Computed values

Calculations on the reaction [C6H6N]* + Ru(tmm)(CO)3 → [C6H6N]Ru(tmm)(CO)2* + CO (Ru(tmm)(CO)3 = tricarbonyl(trimethylenemethane)ruthenium) at a full inhibitor layer of aniline (bound by aniline → C6H6N* + H*; 1.7 per nm²) on bare amorphous HfO2 (1.19 nm² cell) with rev-vdW-DF2//r2SCAN+rVV10 (remark: not checked against measurements; an unconfirmed saddle; one patch of a glass that a learned potential made) yield a transition-state energy (relative to the separated reactants) of 1.62 eV and an activation barrier (from the adsorbed state) of 2.26 eV.